First-principles data

product complex of the vapor-phase ligand redistribution Mo(CH<sub>3</sub>)Cl<sub>4</sub> + Al(CH<sub>3</sub>)<sub>3</sub> → Mo(CH<sub>3</sub>)<sub>2</sub>Cl<sub>3</sub> + Al(CH<sub>3</sub>)<sub>2</sub>Cl, doublet state; PBE0-D3(BJ)//ωB97X-D3(BJ) (remark: not checked against measurements); ΔH_298 with respect to the isolated reactants -150.8 kJ/mol
interface diffusion of In along the Cu(111)‖3C-SiC(111) coincidence interface (Si-terminated 3C-SiC), 13:9 coincidence cell, rotation angle 13.9°, SiC strained by -1.4% and -1.4%; RPBE (remark: the same calculation in r2SCAN missed its lab check; an idealized interface); total activation energy for diffusion along [-101] 1.33 eV; total activation energy for diffusion along [1-21] 1.33 eV; activation energy in the easiest direction minus the bulk value -0.14 eV; activation energy in the easiest direction minus the bulk value, plus the segregation energy -0.28 eV